DFT results

## InGa4N3As2 (R3m)
AM05 results
remark: doubtful: it includes the strain energy of another functional's geometry
formation enthalpy: -0.1 eV atom⁻¹

## m-ZrO2, +0.8% biaxial strain in the (010) plane
rev-vdW-DF2 results
remark: doubtful
electron effective mass: 1.74 m_0

## SiGe (#156), +2% biaxial strain in the (10-10) plane
GFN1-xTB (tight binding) results
ΔE vs. the undeformed cell: 8.206 meV atom⁻¹
mean biaxial stress (tension positive): 2.770 GPa

## moissanite-6H (SiC), started as P63mc (form 1)
non-SCC DFTB (tight binding) results
remark: doubtful: it includes the strain energy of another functional's geometry
relative energy E_rel (reference: P3m1 structure): -734.1 meV atom⁻¹

## GeSi3 (#160), +2.4% biaxial strain in the (0001) plane
PBEsol results
lowest optical-branch frequency at the BZ center (negative for an imaginary mode): 89.34 cm^-1

## C15 ZrMo2 (#227), +1.6% biaxial strain in the (001) plane
EAM (force field) results
ΔE vs. the undeformed cell: 10.04 meV atom⁻¹
mean biaxial stress (tension positive): 5.471 GPa

## lithium tantalum niobium oxide Li2TaNbO6 (#225)
PBE results
calculated minimum direct energy gap: 2.059 eV

## Al2InGaTeSe3, isolated sheet, +1% biaxial strain in its plane
PBE0@PBE results
remark: doubtful
ionization potential (IP): 6.6 eV

## cubic K2SnBr6
r2SCAN results
calculated VBM–CBM gap: 1.6 eV

## magnesium cadmium selenide MgCd3Se4 (#38), on the lattice of MgCd3S4
HSE06@PBE results
calculated minimum direct energy gap: 2.083 eV

## Ru4Ge3Si (R3)
PBE results
average volume per atom: 14 Å3/atom

## TiSTe, isolated sheet, -1.5% uniaxial strain in its plane, at right angles to a shortest lattice vector
PBE results
calculated VBM–CBM gap: 0.0 eV

## Re2S3Te (#156)
PBE+D3(BJ) results
mass per unit volume: 8.854 g cm⁻³
average nearest-neighbor distance: 2.445 Å
lattice parameter a: 3.227 Å
cell parameter along the c axis: 12.40 Å
average of the 6 shortest interatomic distances from the Re site: 2.483 Å

## calcium gallium selenide CaGa2Se4 (#82)
PW91 results
formation enthalpy: -1.0 eV atom⁻¹

## scandium bismuth iron oxide ScBiFe2O6 (#12)
MACE-MPA-0 (machine-learned potential) results
remark: without LO-TO splitting
highest Γ-point phonon frequency: 712 cm^-1

## AlGa3O6 (Cm)
MACE-MPA-0+D3(BJ) (machine-learned potential) results
average volume per atom: 10 Å3/atom

## MgCd2Zn5S8 (P3m1), on the lattice of MgCd2Zn5Se8
PBE results
average nearest-neighbor distance: 2.506 Å
average of the 4 shortest interatomic distances from the S site: 2.547 Å

## copper indium aluminum oxide Cu2InAlO4 (#10)
PBEsol results
electron effective mass: 0.55 m_0

## TiF2Cl2 (#65), -1% biaxial strain in the (010) plane
CHGNet 0.3.0+D3(BJ) (machine-learned potential) results
ΔE vs. the undeformed cell: 2.125 meV atom⁻¹
mean biaxial stress (tension positive): -1.662 GPa

## In3GaN3As (#156), +2% biaxial strain in the (11-20) plane
r2SCAN results
lowest optical-branch frequency at the BZ center (negative for an imaginary mode): 39.65 cm^-1

## platinum molybdenum telluride PtMoTe4 (#187), +2% biaxial strain in the (0001) plane
rev-vdW-DF2 results
remark: doubtful
ΔE vs. the undeformed cell: 5.088 meV atom⁻¹

## tantalum niobium phosphide TaNbP2 (#8)
PBE results
mass per unit volume: 8.731 g cm⁻³
average nearest-neighbor distance: 2.542 Å
lattice parameter a: 8.818 Å
b-axis length: 3.322 Å
cell parameter along the c axis: 8.817 Å
β angle of the conventional unit cell: 98.48 °

## lanthanum silver tantalum oxide LaAgTa2O7 (#119), +2% uniaxial strain along [110], other dimensions held
PBE results
calculated VBM–CBM gap: 1.5 eV

## Hf3ZrSe8, sheet, +1.5% biaxial strain in its plane
PBE results
average nearest-neighbor distance: 2.698 Å
vertical distance between the top and bottom atoms: 3.102 Å
minimum distance from Hf to its nearest neighbors: 2.696 Å
first-shell Hf bond distance (max.): 2.700 Å

## manganese nitride MnN (#119), +1.5% biaxial strain in the (001) plane
LAK results
net spin moment: 0.0 Bohr magnetons per atom

## AgSb2GaSe5 (#156)
PW91 results
density of states N(E) averaged over approximately EF ± 0.2 eV: 0.219 states/eV per atom

## indium aluminum sulfide InAlS3 (#194)
r2SCAN+rVV10 results
remark: doubtful
hole conductivity effective mass (directional harmonic mean): 0.762 m_0

## Ca-Sn-Pb compound CaSn2Pb (#123)
LDA results
remark: doubtful
density of states N(E) averaged over approximately EF ± 0.2 eV: 0.358 states/eV per atom
average electron speed at the Fermi level: 5.506 10⁵ m/s

## SnGeSi2O8 (#143), at 2 GPa
PBE results
calculated VBM–CBM gap: 2.8 eV

## NbSiC2 (#115)
PET-OMat-S (machine-learned potential) results
remark: without LO-TO splitting
highest Γ-point phonon frequency: 700 cm^-1

## yttrium scandium indium nitride Y9Sc2InN12 (#12), +3% uniaxial strain along [001]
PBE results
lattice parameter a: 5.895 Å
b-axis length: 10.22 Å
cell parameter along the c axis: 11.62 Å
mass per unit volume: 5.662 g cm⁻³
average nearest-neighbor distance: 2.383 Å
minimum distance from In to its nearest neighbors: 2.415 Å

## NaBiS2 (R-3m), at 3 GPa
PBEsol results
static k value: 32